- Zn substituting for Si at the (011) twin boundary in MnP-type NiSi, one solute atom per 0.66 nm²: DFT (PBEsol) (remark: not checked against measurements) Rice-Wang ΔW_sep per solute, most favorable free-surface site on either side of the fracture (< 0 embrittling) -0.47 eV
- (101)-oriented α-cristobalite SiO2 with a single-silanol surface concentration of 4.9 × 10¹⁴ cm⁻², C atom (in C4H10GaO3; bonded to 2 H, C and Ga; one of 2 alike) of the adsorbed product of the step O-GaEt2* + O3 → O-GaEt(CH2CH2-OOOH)* (earlier: GaEt3 binds at O-H and loses Et as C2H6), surface coverage 0.61 nm⁻²: r2SCAN on r2SCAN+rVV10 geometries (remark: the product may have lower forms) ground-state partial charge on C from Bader analysis -0.35 e, Bader charge of C with the core hole (hole charge included) -1.17 e, core-hole-induced increase in the adsorbate's Bader electron count (overestimates CT) 0.10, full span of initial-state C 1s XPS shifts within the set of like atoms (highest − lowest) 0.21 eV
- elementary step *CH3OH → *CH2OH + *H on Ir(111) in the presence of 1.9 adsorbed MeCp per nm², lateral cell area: 1.61 nm²: r2SCAN+rVV10//rev-vdW-DF2 (remark: the same calculation in rev-vdW-DF2 missed its lab check on clean surfaces' barriers; it binds differently on the clean surface; the clean surface's cell may differ in width) change in transition-state energy from the clean surface, with both energies relative to the gas 0.22 eV
- ordered Sc0.125Al0.875N in Cm, No. 8, Re_{Al} center, alloy with ordered site occupancy, 2a crystallographic site with 4 adjacent nitrogen atoms, 1.91 Å away on average: r2SCAN with HSE06 band edges (remark: spin-orbit coupling matters here, and is left out; less sure for a partly filled d or f shell; the host's gap may be too narrow) (−/2−) CTL above the VBM 4.71 eV, (−/2−) CTL below the CBM 0.64 eV